DFT results

compound  space group  theory  calculated smallest direct gap [eV]  experimental value
strontium metatantalate  #123  optB88-vdW  2.696  SrTa2O6 (orthorhombic, Pnma): band gap = 4.4 eV